DFT results

crystal & system & theory & remark & surface formation energy [J/m^2] \\
\hline
pseudobrookite MgTi2O5 & (001) surface plane, 10.1 Å film & PBEsol & doubtful: it includes the strain energy of another functional's geometry & 1.31 \\